HSE gives an interstitial F atom in rocksalt PbSe (space group Fm3̄m, cubic) a d_min(F–Pb), q = -1 of 2.51 Å.